[TASK] P on Si's site near the interface of SiO2 on Si(001) (model 3), 1.5 Å into the amorphous SiO2 from interface 2, at a site bonded to 4 O (remark: one site in one model; one charge is only metastable; includes a wider rearrangement of the stack; the same calculation in HSE06 missed its lab check): +1/0 trap level above the silicon valence band edge = 1.55 eV